formula, space group, system, method, remark, result
surface reaction O3(ads) → O2(ads) + O(ads) on Ir(111) precovered with 1.2 ethylcyclopentadienyl groups per nm², -, surface cell area 1.61 nm², harmonic transition-state theory on rev-vdW-DF2, "this method missed its lab check on clean surfaces' barriers; an adsorbed state may be short-lived; it may split as it lands; no saddle, as the path falls straight to the products", log10 of the forward rate constant in s⁻¹ (200 °C) 11.9; log10 of the forward rate constant in s⁻¹ (300 °C) 12.0; log10 of the forward rate constant in s⁻¹ (400 °C) 12.1
amorphous phase of In-Ga-Zn-O with 1:1:4 cation stoichiometry, -, "In atom (with a share of the trapped electrons; neighbours O at 2.08 and 2.13 Å; nearest metal Zn at 2.86 Å; 3.28 Å from the defect) at interstitial H (charge -1; as a hydroxyl; nearest metals Ga at 2.5 Å, Zn at 2.6 Å, Zn at 2.6 Å, Zn at 2.9 Å and Ga at 2.9 Å)", r2SCAN, "such values missed their lab check, which had only other elements; a learned potential made the glass; it may ionize in a larger cell; metals trap two of the electrons, and in HSE06 such forms are almost never as stable as charge +1", quadrupole coupling C_Q of ¹¹⁵In 500 MHz; field-gradient asymmetry η 0.50
"Na and In co-doped wurtzite ZnO (16.7% and 16.7% of cation sites, respectively)", -, "σ = 0, single SQS configuration, Zn32Na8In8O48", r²SCAN+rVV10, "the gap is narrow, which makes responses unsure", effective polar phonon frequency (perpendicular to c) 342 cm-1; effective polar phonon frequency (along c) 326 cm-1
amorphous In-Zn oxide (In:Zn = 2:1), -, "In atom (bonded to 5 O; 3.14 Å from the defect) at an O vacancy (charge +2; the missing O was bonded to 2 In and 1 Zn; nearest metals In at 2.4 Å, Zn at 2.6 Å, In at 2.8 Å, In at 3.0 Å and In at 3.1 Å)", HSE06 on r²SCAN geometries, "such values missed their lab check, which had only other elements; a learned potential made the glass", quadrupole coupling C_Q of ¹¹⁵In 272 MHz
low quartz (SiO2), -, "F–S defect pair (F_O–S_O), net spin moment: 1 μB for charge 0, 0 μB for charge -1, metastable defect configuration for charge -1", r2SCAN, one charge is never the lowest (negative U); such values missed their lab check, "relaxation energy (charge 0, from the geometry of charge -1) 2.64 eV; relaxation energy (charge -1, from the geometry of charge 0) 1.66 eV"
Co, #225, "P interstitial (P_i), ferromagnetic, PH3 and H2 partial pressures of 1 bar each, assuming no compound formation", PBEsol on rescaled RPBE geometries, not checked against measurements, log10 of the solubility in P atoms per host atom (100 °C) -14.0; log10 of the solubility in P atoms per host atom (400 °C) -7.1; log10 of the solubility in P atoms per host atom (800 °C) -3.8
atomic C adsorbed on Ni/Si-terminated NiSi(111) precovered with 8.6 CO per nm², -, 1.16 nm² cell, RPBE//rev-vdW-DF2, the same calculation in rev-vdW-DF2 missed its lab check on clean surfaces; the surface itself rearranges, formation energy (against CH4(g) and H2(g)) 2.31 eV; change in adsorption energy from the clean surface (positive if weaker) 0.04 eV
amorphous indium-gallium oxide (1:2 In:Ga), -, "In atom (bonded to 5 O; 3.73 Å from the defect) at interstitial H (charge -1; as a hydroxyl; nearest metals Ga at 2.5 Å, Ga at 2.6 Å, In at 2.6 Å, Ga at 2.8 Å and In at 2.8 Å)", LAK on r²SCAN geometries, "such values missed their lab check, which had only other elements; a learned potential made the glass; metals trap two of the electrons, and in HSE06 such forms are almost never as stable as charge +1; includes a lasting rearrangement of the glass", quadrupole coupling C_Q of ¹¹⁵In 267 MHz
CH2CCHCCH(ads) on NiAl(100) with Al termination, -, -, r²SCAN+rVV10//rev-vdW-DF2, the same calculation in rev-vdW-DF2 missed its lab check on binding energies, harmonic free energy of adsorption at 10 Pa (200 °C) -3.31 eV; harmonic free energy of adsorption at 10 Pa (300 °C) -2.99 eV; harmonic free energy of adsorption at 10 Pa (400 °C) -2.66 eV
α-AlF3(01-12) at its sixfold site, -, "reaction Al* + 3 F* + 2 H(Me2amd)(g) → Al vacancy + AlF(Me2amd)2(g) + 2 HF(g) (Me2amd = N,N'-dimethylacetamidinate) at a top Al atom (originally bonded to 6 F), 1.92 nm² cell", rev-vdW-DF2//r²SCAN+rVV10, r2SCAN+rVV10 missed its lab check on which materials etch, overall reaction energy per atom removed 5.06 eV
C-type Sc2O3, -, "Mg–vacancy defect pair (Mg_Sc–V_O), lowest-energy configuration for each charge state", HSE06, not checked against measurements, relaxation volume (charge 0) -1.3 Å³
a regular Si-Si bond with added OH near the interface of SiO2 on Si(001) (model 2), -, 1.9 Å into the Si from interface 1, r2SCAN, one site in one model; this method missed its lab check, O-H bond length (charge state +1) 1.028 Å; harmonic O-H stretch wavenumber (charge state +1) 2544 cm-1; harmonic O-D stretch wavenumber (charge state +1) 1852 cm-1
Cr at the (10-11)[1-210] symmetric tilt grain boundary in hcp Ru, -, one solute atom per 0.66 nm², PBEsol, the same calculation in r2SCAN missed its lab check, segregation energy from a substitutional site in bulk Ru (negative if bound) (most stable site) -0.30 eV
hydroxylated cubic bixbyite Y2O3(111) (3.1 bridging OH/nm²), -, "O atom (in CHO2; bonded to C, and to Y of the surface) of reacted HCOOH (split into CHO2 (on Y) and H (on O)), surface coverage 0.52 nm⁻²", PBEsol ΔSCF on r²SCAN+rVV10 geometries, not checked against measurements; other products may be lower, core-level O 1s binding-energy shift (relative to O bonded to C in gaseous HCOOH) -2.64 eV
amorphous HfSiO4, -, "reaction Si-O + HCl → Si-Cl + H-O of one molecule with one Si-O bond, at one 1.57 Å bond picked for a low transition state, with the attacked Si bonded to 4 O, and the leaving O to 1 Si and 1 Hf at an angle of 163° to the bond", PBE0-D3(BJ) on r²SCAN+rVV10 geometries, a learned potential made the glass, calculated gap of the cell at Γ (before the molecule comes) 6.71 eV
CH2OH* → HCHO* + H* on Al/Cu-terminated η2-CuAl(001) (axes b < c < a), -, -, harmonic transition-state theory on rev-vdW-DF2, this method missed its lab check on barriers, "log10 of the forward rate constant in s⁻¹ (200 °C) 8.2; log10 of the forward rate constant in s⁻¹ (300 °C) 9.1; log10 of the forward rate constant in s⁻¹ (400 °C) 9.7; log10 of the backward rate constant in s⁻¹ (300 °C, per site at unit coverages) 4.1"
Al2O3 film on the Si(001) substrate, -, Al atom (bonded to 5 O at 1.86 to 1.98 Å; 1.8 Å from the defect's centre; 4.8 Å into the amorphous Al2O3 from the interface) at an O vacancy (charge 0; 4.3 Å into the amorphous Al2O3 from the interface) in a stack, r²SCAN ΔSCF on HSE06 geometries, atoms' shifts narrowly missed their lab check; one small model of the interface; the frozen core made Al's shifts 12% off in test molecules, core-level Al 2p binding-energy shift (relative to the mean line inside the amorphous Al2O3 without the defect) -0.72 eV
c-In2O3, -, "F interstitial (F_i), total spin moment of 2 μB in the +1 charge state and 1 μB in the 0 charge state", DD-r²SCAN, the same atoms are lower as another defect; the host itself traps this carrier about as well, transition level above valence band (+1/0) 0.71 eV; transition level below conduction band (+1/0) 2.81 eV
baddeleyite (ZrO2), -, "F–La defect pair (F_O–La_Zr), charge +1, spin 1/2, on the O site with 3 Zr at a mean 2.09 Å, about C1 symmetry, nucleus: Zr with 7 O at 2.03 to 2.47 Å, 2.06 Å from the atom with the most spin", HSE06, "a lower, rearranged state exists; the isotropic part lacks core polarization", axial ⁹¹Zr hyperfine coupling b (A∥ = a + 2b) 0.86 MHz
zinc-blende GaAs, #216, "N interstitial (N_i), total spin moment of 1 μB in the 0 charge state and 0 μB in the -1 charge state", r2SCAN, -, mass-weighted displacement ΔQ between the charge states (0/-1) 5.45 amu^½ Å; largest displacement of an atom between the charge states (0/-1) 0.54 Å
rutile GeO2, P42/mnm, "N on O's site, net spin 0 μB at charge +5 and 1 μB at charge +4, in a metastable form at charge +4", DD-r²SCAN, "it has rearranged away from the named sites; the same atoms are lower as another defect; an unsure charge correction; from an extrapolated curve; such barriers missed their lab check, and real ones can be far lower", classical capture barrier from the configuration-coordinate curves (electron capture at charge +5) 0.04 eV; Marcus capture barrier (electron capture at charge +5) 0.02 eV; Marcus capture barrier (hole capture at charge +4) 0.40 eV
gas-phase formation of WBr2Cl3 and HBr from WBr3Cl2 and HCl by protonolysis, -, -, PBE0-D3(BJ)//ωB97X-D3(BJ), the same calculation in ωB97M-V missed its lab check on activation energies; the saddle lies below the separated products; strong spin-orbit coupling is left out, "activation enthalpy at 298 K (from separated reactants, doublet path) -0.7 kJ/mol"
the reaction SiBrCl2* → SiCl2* + Br* on Si-terminated HfSi(210) (axes b < c < a), -, -, r²SCAN+rVV10//rev-vdW-DF2, the same calculation in rev-vdW-DF2 missed its lab check, activation barrier from the adsorbed reactant 0.08 eV
amorphous indium-gallium oxide (1:1 In:Ga), -, "O atom (bonded to 1 In and 2 Ga; 2.89 Å from the defect) at an O vacancy with one H 2.5 Å away (charge -1; as H on metal; the missing O was bonded to 3 In; the metals nearest to the vacant site are In at 1.6 Å, In at 1.9 Å, In at 2.2 Å, Ga at 3.2 Å and In at 3.5 Å)", HSE06 on r²SCAN geometries, "such values missed their lab check; a learned potential made the glass; metals trap two of the electrons, and in HSE06 such forms are almost never as stable as charge +1", quadrupole coupling C_Q of ¹⁷O 6.10 MHz
Ru2Al3, #139, "P interstitial migration, highest-lying saddle configuration for diffusion in 3D, phosphorus neighboured by 2 Al and 4 Ru, host aluminum dislodged from lattice sites", r2SCAN, "rough, from a coarse k-mesh", relaxation volume 23.1 Å³
zinc-blende InP, #216, "Se–vacancy defect pair (Se_P–V_In), charge -1, spin 1/2, about Cs symmetry, nucleus: P with 4 In at 2.56 to 2.58 Å, 4.06 Å from the atom with the most spin, mean of 2 alike", DD-PBE0 on HSE06 geometries, the isotropic part lacks core polarization, isotropic ³¹P hyperfine coupling a 27.9 MHz; axial ³¹P hyperfine coupling b (A∥ = a + 2b) 17.1 MHz
amorphous HfO2 on amorphous In3GaZn2O8, -, Ga atom (bonded to 4 O at 1.80 to 1.93 Å; 3.7 Å from the defect's centre; 0.9 Å into the amorphous HfO2 from the interface) at N on O's site with added H (charge +6; 1.2 Å into the amorphous In3GaZn2O8 from the interface) in a stack, HSE06, one small model of the interface; includes a wider rearrangement of the stack; atoms move off their sites, intrinsic-atomic-orbital (IAO) charge of Ga (ground state) 1.00 e
gaseous Fe(C2Me2)(CO)3, -, name: (2-butyne)tricarbonyliron, binary-encounter-Bethe (BEB) theory on G0W0 levels//ωB97X-D3(BJ), not checked against measurements, "electron-impact ionization rate coefficient (Maxwellian electrons, kT = 2 eV) 6.6e-16 m³/s; electron-impact ionization rate coefficient (Maxwellian electrons, kT = 3 eV) 4.5e-15 m³/s; electron-impact ionization rate coefficient (Maxwellian electrons, kT = 5 eV) 2.7e-14 m³/s; electron-impact ionization rate coefficient (Maxwellian electrons, kT = 10 eV) 1.4e-13 m³/s"
extra Cs atom in porous OSG (SiCOH) with CH3:Si = 2:3, -, "q = +1 e, averaged over the simulation cells", PBEsol on r²SCAN geometries, not checked against measurements; the glass is a bond-switching model; a saddle is unconfirmed, barrier to migrate 10 Å from its lowest site 0.54 eV
MoN, Pnma, "dissolved Sn, rich limits set by the pure elements or spontaneous vacancies, ignoring other compounds", optB86b-vdW on r²SCAN geometries, "the same calculation in r2SCAN missed its lab check; the perfect host can distort, which makes this less sure; this route is in doubt", "equilibrium activation energy of diffusion by Mo vacancies, from its most stable site (Mo-rich) 3.09 eV; equilibrium activation energy of diffusion by Mo vacancies, from its most stable site (N-rich) 2.01 eV"
Co(CH2CHCH2)(CO)3 on Co/Si-terminated CoSi(100) in the presence of preadsorbed CH2CHCH2 (2.6 × 10¹⁴ cm⁻²), -, surface cell area 1.56 nm², rev-vdW-DF2, -, shortest bond from adsorbate Co to surface Si 2.19 Å; shortest bond from adsorbate Co to surface Co 2.62 Å; shortest bond from adsorbate C to surface Co 1.81 Å; shortest bond from adsorbate C to surface Si 2.39 Å; shortest bond from adsorbate O to surface Si 1.85 Å; longest Co-C bond length within the adsorbate 2.18 Å
gaseous Hf(NMe2)3(SMe), -, name: tris(dimethylamido)(methanethiolato)hafnium, G0W0@ωB97X-D3(BJ)//ωB97X-D3(BJ), not checked against measurements, "binding energy of occupied level 13 (counted from the highest, with levels of like energy grouped) 19.3 eV; binding energy of occupied level 14 (counted from the highest, with levels of like energy grouped) 19.7 eV; binding energy of occupied level 15 (counted from the highest, with levels of like energy grouped) 19.7 eV; binding energy of occupied level 16 (counted from the highest, with levels of like energy grouped) 22.8 eV; binding energy of occupied level 17 (counted from the highest, with levels of like energy grouped) 23.3 eV; binding energy of occupied level 18 (counted from the highest, with levels of like energy grouped) 27.0 eV"